Calculated properties

compound; space group; system; theory; remark; result
Sr₆TaO₈; Fm-3m; -3% biaxial strain in the (001) plane; PBEsol; -; average volume per atom 16.4 Å³/atom
C₇H₇IN₂O; P-1; -; rVV10; doubtful; conduction-band effective mass 3.13 m_0
Rh2Pt7; Fmmm; -; LDA; -; average DOS within approximately ±0.2 eV of the Fermi level 1.887 states/eV per atom
cubic zinc peroxide; -; -; HSE06; -; calculated minimum direct energy gap 4.534 eV
cerium disilicide (CeSi₂); I4₁/amd; -; PBEsol; -; average volume per atom 19.2 Å³/atom
Ti₃Te; Pm-3n; +2% uniaxial strain along [001]; HSE06; -; calculated band gap 0.00 eV
Yb₆TaO₁₂; R-3; -; MACE-MPA-0 (machine-learned potential); doubtful: this method may have relaxed the cell to another structure than the given one; average volume per atom 13.4 Å³/atom
TiIrRhGa; I-4m2; -; optB86b-vdW; doubtful: it includes the strain energy of another functional's geometry; formation energy per atom -0.85 eV atom⁻¹
D022 vanadium trialuminide; -; +1% biaxial strain in the (110) plane; PBEsol; -; average volume per atom 14.7 Å³/atom
KYHfTiO₆; F-43m; at 4 GPa; PET-MAD-S 1.6 (machine-learned potential); -; average volume per atom 12.2 Å³/atom
In₃Al₂P₃As₂; R3m; -3.6% biaxial strain in the (0001) plane; HSE06; -; average volume per atom 23.3 Å³/atom
KInO₂; R-3m; -; optPBE-vdW; doubtful: the cell is unstable against strain in DFT; "c11 129.4 GPa; c12 46.86 GPa; c13 25.22 GPa; c33 234.9 GPa; c44 -39.25 GPa"